Computed values

MS-PBEl predicts that a (11-20) film of ZrTa₂WC₄ (around 8 Å in thickness) has an average DOS within approximately ±0.2 eV of the Fermi level of 0.421 states/eV per atom. EV93 gives the (101) PtNi₈ surface (space group I4/mmm, no. 139) (12.8-Å-thick slab) a magnetization M of 0.65 μ_B/atom. HSE06 predicts that CrTiCN (space group P1̄, no. 2) has an average DOS within approximately ±0.4 eV of the Fermi level of 0.084 states/eV per atom and a maximum spin magnetic moment on a single atom of 2.380 μ_B. HSE06 predicts that In₂VFCl₄ (space group P4/mmm, no. 123) (remark: doubtful: the run may have ended in a false, metastable or unconverged electronic or spin state) has a calculated energy band gap of 0.00 eV. r2SCAN+rVV10 predicts that zinc-site vanadium in spinel zinc gallium oxide (1 out of 4) (remark: doubtful: the run may have ended in a false, metastable or unconverged electronic or spin state) has a substitution energy E_sub of 0.56 eV. WC gives a (101)-oriented surface of tetra-auricupride (AuCu) (19.9-Å-thick slab) a workfunction of 5.14 eV. r2SCAN+SOC gives the (100) CeRuSi₃ surface (space group I4mm, no. 107) (6.2-Å-thick slab) an average DOS within approximately ±0.2 eV of the Fermi level of 1.395 states/eV per atom. mTASK predicts that the (100) surface of Pd2AuGa2 (space group P4/mbm) (10.7 Å film) has a workfunction of 4.36 eV.